{"compound": "LiPa3Sb5", "space_group": "P63/mcm", "system": "no spin", "method": "r²SCAN+rVV10", "density [g/cm3]": 9.78, "crystal binding energy relative to isolated atoms [eV atom⁻¹]": 4.66, "DOS at the Fermi level [per eV per atom]": 1.818}
{"compound": "radium scandium niobium oxide Ra2ScNbO6", "space_group": "No. 28", "method": "DFT (r2SCAN)", "density [g/cm3]": 7.72, "energy above the lowest-energy combination of other phases [meV/atom]": 36, "crystal binding energy relative to isolated atoms [eV atom⁻¹]": 6.34}
{"compound": "AgCrP2Se6", "space_group": "No. 5", "method": "r²SCAN+rVV10", "density [g/cm3]": 4.96, "energy above the lowest-energy combination of other phases [meV/atom]": -42, "crystal binding energy relative to isolated atoms [eV atom⁻¹]": 3.38}
{"compound": "SrFeAsF", "space_group": "No. 129", "method": "DFT (r2SCAN)", "density [g/cm3]": 5.37, "energy above the lowest-energy combination of other phases [meV/atom]": -41, "crystal binding energy relative to isolated atoms [eV atom⁻¹]": 4.59}
{"compound": "ArC6", "space_group": "No. 229", "method": "DFT-PBE", "density [g/cm3]": 3.76, "crystal binding energy relative to isolated atoms [eV atom⁻¹]": 5.49}
{"compound": "IrSBr5", "space_group": "No. 2", "method": "DFT (LDA)", "density [g/cm3]": 5.75}
{"compound": "zirconium selenide ZrSe3", "space_group": "No. 11", "method": "r²SCAN+D3", "density [g/cm3]": 5.68, "energy above the lowest-energy combination of other phases [meV/atom]": -64}
{"compound": "lithium niobium cobalt arsenide Li2NbCoAs2", "space_group": "No. 115", "method": "DFT (r2SCAN)", "density [g/cm3]": 5.32, "energy above the lowest-energy combination of other phases [meV/atom]": 75, "crystal binding energy relative to isolated atoms [eV atom⁻¹]": 3.93, "DOS at the Fermi level [per eV per atom]": 0.20}
{"compound": "PbBi2Se4", "space_group": "R-3m", "method": "r²SCAN+rVV10", "density [g/cm3]": 7.70, "energy above the lowest-energy combination of other phases [meV/atom]": 1, "crystal binding energy relative to isolated atoms [eV atom⁻¹]": 3.22}
{"compound": "NaLi2NbO4", "space_group": "I-42m", "method": "DFT (r2SCAN)", "density [g/cm3]": 3.40, "energy above the lowest-energy combination of other phases [meV/atom]": 46, "crystal binding energy relative to isolated atoms [eV atom⁻¹]": 5.27}
{"compound": "UMn2B2", "space_group": "I4/mmm", "method": "DFT-PBE", "density [g/cm3]": 11.13, "energy above the lowest-energy combination of other phases [meV/atom]": 130, "crystal binding energy relative to isolated atoms [eV atom⁻¹]": 5.60, "DOS at the Fermi level [per eV per atom]": 0.92}
{"compound": "potassium copper iron oxide KCuFe2O4", "space_group": "No. 7", "method": "DFT (r2SCAN)", "density [g/cm3]": 3.91, "energy above the lowest-energy combination of other phases [meV/atom]": 70, "crystal binding energy relative to isolated atoms [eV atom⁻¹]": 4.63}
{"compound": "yttrium tantalum silicide Y2Ta3Si4", "space_group": "No. 14", "method": "DFT-PBE", "density [g/cm3]": 8.58, "energy above the lowest-energy combination of other phases [meV/atom]": -51, "crystal binding energy relative to isolated atoms [eV atom⁻¹]": 6.44, "DOS at the Fermi level [per eV per atom]": 0.44}
{"compound": "FeSi-type OsSi", "method": "r²SCAN+rVV10", "density [g/cm3]": 13.57, "energy above the lowest-energy combination of other phases [meV/atom]": -3, "crystal binding energy relative to isolated atoms [eV atom⁻¹]": 7.08, "lab value": "density 13.71 g/cm³ (FeSi type)"}
{"compound": "spinel Mg2GeO4", "method": "DFT (r2SCAN)", "density [g/cm3]": 4.39, "crystal binding energy relative to isolated atoms [eV atom⁻¹]": 5.23, "lab value": "density 4.389 g/cm³ (spinel, single crystal, 298 K)"}
{"compound": "niobium rhenium silicide NbReSi4", "space_group": "No. 65", "method": "DFT (r2SCAN)", "density [g/cm3]": 7.96, "crystal binding energy relative to isolated atoms [eV atom⁻¹]": 5.86, "DOS at the Fermi level [per eV per atom]": 0.09}
{"compound": "zirconium tin telluride ZrSnTe", "space_group": "No. 129", "method": "r²SCAN+rVV10", "density [g/cm3]": 7.68, "energy above the lowest-energy combination of other phases [meV/atom]": -51, "crystal binding energy relative to isolated atoms [eV atom⁻¹]": 4.77, "DOS at the Fermi level [per eV per atom]": 0.20, "lab value": "density 7.826 g/cm³ (tetragonal, calculated from X-ray cell)"}
{"compound": "Ag5SbTe4", "space_group": "No. 36", "method": "r²SCAN+rVV10", "density [g/cm3]": 7.25, "energy above the lowest-energy combination of other phases [meV/atom]": 36, "crystal binding energy relative to isolated atoms [eV atom⁻¹]": 2.92}
{"compound": "VRe", "space_group": "Pm-3m", "method": "DFT (r2SCAN)", "density [g/cm3]": 14.28, "crystal binding energy relative to isolated atoms [eV atom⁻¹]": 6.55, "DOS at the Fermi level [per eV per atom]": 0.43}
{"compound": "rock-salt AgBr", "space_group": "Fm-3m", "method": "r²SCAN+rVV10", "density [g/cm3]": 6.60, "energy above the lowest-energy combination of other phases [meV/atom]": -143, "lab value": "density 6.47 g/cm³ (face centered cubic)"}
{"compound": "Ca2MgC6", "space_group": "Cmce", "method": "DFT (r2SCAN)", "density [g/cm3]": 2.21, "crystal binding energy relative to isolated atoms [eV atom⁻¹]": 5.71}
{"compound": "strontium gold nitride Sr2AuN", "space_group": "No. 63", "method": "DFT (r2SCAN)", "density [g/cm3]": 6.83, "energy above the lowest-energy combination of other phases [meV/atom]": 3, "crystal binding energy relative to isolated atoms [eV atom⁻¹]": 3.70, "DOS at the Fermi level [per eV per atom]": 0.08}
{"compound": "Ca-Ni-Ga compound CaNi2Ga", "space_group": "No. 194", "method": "r²SCAN+rVV10", "density [g/cm3]": 5.38, "energy above the lowest-energy combination of other phases [meV/atom]": 18, "crystal binding energy relative to isolated atoms [eV atom⁻¹]": 4.13, "DOS at the Fermi level [per eV per atom]": 0.58}
{"compound": "cesium gold selenide CsAuSe", "space_group": "No. 63", "method": "r²SCAN+rVV10", "density [g/cm3]": 6.50, "energy above the lowest-energy combination of other phases [meV/atom]": -35, "crystal binding energy relative to isolated atoms [eV atom⁻¹]": 3.29}
{"compound": "ErSCl", "space_group": "No. 59", "method": "DFT-PBE", "density [g/cm3]": 4.27, "energy above the lowest-energy combination of other phases [meV/atom]": -11}
{"compound": "sodium oxide Na2O", "space_group": "No. 225", "method": "DFT-PBE", "density [g/cm3]": 2.36, "energy above the lowest-energy combination of other phases [meV/atom]": -331, "crystal binding energy relative to isolated atoms [eV atom⁻¹]": 2.96, "lab value": "density 2.36 g/cm³, cohesive energy 879.04 kJ/mol (atomization enthalpy from thermochemical formation enthalpies)"}
{"compound": "EuNi4B", "space_group": "P6/mmm", "method": "DFT-PBE", "density [g/cm3]": 8.56, "energy above the lowest-energy combination of other phases [meV/atom]": -22, "crystal binding energy relative to isolated atoms [eV atom⁻¹]": 4.87, "DOS at the Fermi level [per eV per atom]": 1.16}
{"compound": "thallium copper palladium oxide TlCu2PdO4", "space_group": "No. 139", "method": "r²SCAN+rVV10", "density [g/cm3]": 8.15, "energy above the lowest-energy combination of other phases [meV/atom]": 41, "crystal binding energy relative to isolated atoms [eV atom⁻¹]": 4.05, "DOS at the Fermi level [per eV per atom]": 0.03}
{"compound": "defect chalcopyrite MnGa2S4", "method": "DFT (r2SCAN)", "density [g/cm3]": 3.50, "energy above the lowest-energy combination of other phases [meV/atom]": -17, "crystal binding energy relative to isolated atoms [eV atom⁻¹]": 3.88, "lab value": "MnGa2S4 (α, C2/c): density 3.6 g/cm³ (X-ray density)"}
{"compound": "Ta3CoTe", "space_group": "Pmmn", "method": "r²SCAN+rVV10", "density [g/cm3]": 12.47, "crystal binding energy relative to isolated atoms [eV atom⁻¹]": 6.34, "DOS at the Fermi level [per eV per atom]": 0.563}
{"compound": "AlSbO3", "space_group": "No. 148", "method": "optB86b-vdW", "density [g/cm3]": 4.62, "energy above the lowest-energy combination of other phases [meV/atom]": 13}
{"compound": "Co4Be3As", "space_group": "Cmmm", "method": "DFT (r2SCAN)", "density [g/cm3]": 7.53, "crystal binding energy relative to isolated atoms [eV atom⁻¹]": 4.35, "DOS at the Fermi level [per eV per atom]": 0.209}